DFT results

Q: What does PET-OMAD-S (machine-learned potential) give for K$_{2}$NaGaH$_{6}$ (Fm$\bar{3}$m) (remark: doubtful: the cell and its end members may not have kept one structure)?
A: The enthalpy of mixing ΔH$_{mix}$ from the Fm$\bar{3}$m end members K$_{3}$GaH$_{6}$ and Na$_{3}$GaH$_{6}$ is -71.08 meV atom⁻¹.